First-principles data

silanol-terminated SiO$_{2}$ (α-cristobalite, (101) face) with 4.9 single ≡Si–OH sites per nm², C atom (in C4H12N2Sn; bonded to 3 H and N; C-N 1.46 Å; one of 3 alike) of the adsorbed product of the step O-Sn(NMe2)3* + H → O-Sn(NMe2)2* + HNMe2 (earlier: Sn(NMe2)4 binds at O-H and loses NMe2 as HNMe2), coverage 0.61 per nm² by PBEsol ΔSCF on r2SCAN+rVV10 geometries (remark: its lab check passed, but had no case like this; the product may have lower forms) → C 1s BE (vs. E$_{vac}$ of the adsorbate-free surface, one-point calibration to experiment) 291.35 eV